DFT results

amorphous InGaZnO4 generated with a cooling rate of 270 K/ps, O atom (bonded to 1 In, 1 Ga and 2 Zn; 1.76 Å from the defect) at an O vacancy (charge +2; the missing O was bonded to 1 In, 1 Ga and 1 Zn; nearest metals Zn at 1.7 Å, In at 2.1 Å, Ga at 2.9 Å, Zn at 3.2 Å and Zn at 3.5 Å)
functional: HSE06 on r2SCAN geometries
remark: such values missed their lab check; a learned potential made the glass; includes a lasting rearrangement of the glass
¹⁷O C_Q: 2.54 MHz